Q: What does DFT (r2SCAN) give for a (110)-oriented surface of tetragonal Sc5Ru4Rh [#123] (film thickness 6.7 Å)?
A: The work function is 4.24 eV.

Task: estimate the DFT (r2SCAN) result for the (001) surface of Ru4Ni3 [C2/m] (15.2 Å film).
Answer: work function 4.69 eV

Q: What does DFT (r2SCAN) give for a (110)-oriented surface of tetragonal Sc3Au2Cu [#123] (film thickness 7.0 Å)?
A: The work function is 3.61 eV.

Q: What does DFT (r2SCAN) give for a (11-20)-oriented surface of trigonal Pt2NiAgAl6 [#156] (film thickness 6.3 Å)?
A: The work function is 4.74 eV.